Calculated properties

The band of the O-H stretch of hydrogen-bonded OH bonded to Si (the higher in wavenumber of 2 such; 2 modes per cell) at the reacting site before the step O-H* + HfCl4 → O-HfCl3* + HCl on α-quartz SiO2(0001) with a geminal silanol density of 9.7 nm⁻² (1.4 nm² cell) was studied in r2SCAN+rVV10 (remark: such values missed their lab check in r2SCAN+rVV10; rough for a hydrogen-bonded group), where its anharmonic frequency (Morse estimate) equals 3349 cm^-1.